H at an interstitial site near the interface between the WSe2 monolayer and its amorphous HfO2 overlayer, 4.0 Å from interface 1 in a-HfO2, bonded to 1 O for q = +1 and to 2 Hf for q = -1 by TASK (remark: one site in one model; shallow levels aren't counted) => equilibrium charge state at EF = E_VBM of monolayer WSe2 1 e, stable defect charge at EC − EF = 0 in 1L WSe2 -1 e
H interstitial near the interface between h-BN and monolayer WSe2, 3.3 Å into the h-BN from interface 2, bonded to 1 N at charge +1, bonded to 2 B at charge -1 by TASK (remark: one site in one model; shallow levels aren't counted; includes a wider rearrangement of the stack) => equilibrium charge state at EF = E_VBM of monolayer WSe2 1 e, stable defect charge at EC − EF = 0 in 1L WSe2 -1 e